Formula	Symmetry	System	Theory	Result
ordered MoS1.5Se0.5	No. 187	I on the S site (I_S) (site 3 of 3), 1 out of 18	r2SCAN+D3(BJ)	unit-cell edge length a 3.210 Å; c 25.43 Å; mean dopant-site bond length (CN = 3) 2.810 Å; volume change per atom 2.240 %
ordered Sn0.4Ge0.3Si0.3	No. 8	Pb on the Ge site (Pb_Ge) (site 1 of 3), 1 out of 9	PBEsol	substitution energy E_sub 0.36 eV